Calculated properties

Q: What does DFT-r2SCAN give for LaPd4Au2 (space group I4/mmm)?
A: The orbital-resolved DOS at E_F for La 5d (eV⁻¹ per La atom) is 0.40, the orbital-resolved DOS at E_F for La 4f (eV⁻¹ per La atom) is 0.045, the orbital-resolved DOS at E_F for Pd 4d (eV⁻¹ per Pd atom) is 0.22 and the orbital-resolved DOS at E_F for Au 5d (eV⁻¹ per Au atom) is 0.12.

Q: What does DFT-r2SCAN give for Zr3Ru2 intermetallic (space group #123)?
A: The orbital-resolved DOS at E_F for Zr 4d (eV⁻¹ per Zr atom) is 0.38 and the orbital-resolved DOS at E_F for Ru 4d (eV⁻¹ per Ru atom) is 0.20.

Q: What does DFT-r2SCAN give for the palladium tin selenide Pd3Sn2Se2 (space group #166)?
A: The orbital-resolved DOS at E_F for Pd 4d (eV⁻¹ per Pd atom) is 0.47, the orbital-resolved DOS at E_F for Sn 5s (eV⁻¹ per Sn atom) is 0.16, the orbital-resolved DOS at E_F for Sn 5p (eV⁻¹ per Sn atom) is 0.24 and the orbital-resolved DOS at E_F for Se 4p (eV⁻¹ per Se atom) is 0.54.

Task: estimate the DFT-r2SCAN result for the lanthanum nickel silicide La3Ni2Si7 (space group #65).
Answer: orbital-resolved DOS at E_F for La 5d (eV⁻¹ per La atom) 0.29, orbital-resolved DOS at E_F for La 4f (eV⁻¹ per La atom) 0.090, orbital-resolved DOS at E_F for Ni 3d (eV⁻¹ per Ni atom) 0.28 and orbital-resolved DOS at E_F for Si 3p (eV⁻¹ per Si atom) 0.23

Q: What does DFT-r2SCAN give for Cr2Ni5Rh2 (space group C2/m)?
A: The orbital-resolved DOS at E_F for Cr 3d (eV⁻¹ per Cr atom) is 1.07, the orbital-resolved DOS at E_F for Ni 3d (eV⁻¹ per Ni atom) is 1.08 and the orbital-resolved DOS at E_F for Rh 4d (eV⁻¹ per Rh atom) is 0.86.

Task: estimate the DFT-r2SCAN result for the tantalum vanadium carbide TaV5C6 (space group #12).
Answer: orbital-resolved DOS at E_F for Ta 5d (eV⁻¹ per Ta atom) 0.25, orbital-resolved DOS at E_F for V 3d (eV⁻¹ per V atom) 0.78 and orbital-resolved DOS at E_F for C 2p (eV⁻¹ per C atom) 0.12

Task: estimate the DFT-r2SCAN result for HfSn intermetallic (space group #198).
Answer: orbital-resolved DOS at E_F for Hf 5d (eV⁻¹ per Hf atom) 1.20, orbital-resolved DOS at E_F for Sn 5s (eV⁻¹ per Sn atom) 0.022 and orbital-resolved DOS at E_F for Sn 5p (eV⁻¹ per Sn atom) 0.42

Task: estimate the DFT-r2SCAN result for Ba2LaIrO6 (space group Fm-3m).
Answer: orbital-resolved DOS at E_F for Ba 5d (eV⁻¹ per Ba atom) 0.070, orbital-resolved DOS at E_F for La 5d (eV⁻¹ per La atom) 0.13, orbital-resolved DOS at E_F for La 4f (eV⁻¹ per La atom) 0.044, orbital-resolved DOS at E_F for Ir 5d (eV⁻¹ per Ir atom) 1.80 and orbital-resolved DOS at E_F for O 2p (eV⁻¹ per O atom) 0.17